[optB88-vdW//rev-vdW-DF2] the reaction cyclo[C(CH2)CHCHCHCHCH]* + O* → cyclo[C(CH)CHCHCHCHCH]* + OH* on Mo(110) (remark: not checked against measurements): energy of reaction with all species adsorbed separately = 1.03 eV
[rev-vdW-DF2] dissociation of adsorbed SiCl(CH3)3 into adsorbed Si(CH3)3 and Cl on Ru(0001) (remark: not checked against measurements): energy of reaction with all species adsorbed separately = -1.23 eV
[ωB97M-V//r2SCAN+rVV10] hydroxylated α-cristobalite SiO2(101) with 4.9 single silanols per nm², reaction O-GaEt2* → O-GaHEt* + CH2=CH2 (β-hydride elimination; following O-H* + GaEt3 → O-GaEt2* + C2H6; the grafted Ga is bonded to one O and one OH of the surface), 1.63 nm² surface cell (remark: not checked against measurements): energy of reaction to the separated products = 1.79 eV, energy change of reaction to the separated products at the most favorable site identified = 1.38 eV, energy of reaction to the adsorbed products (desorption not included) = 1.34 eV, E_des (product) = 0.45 eV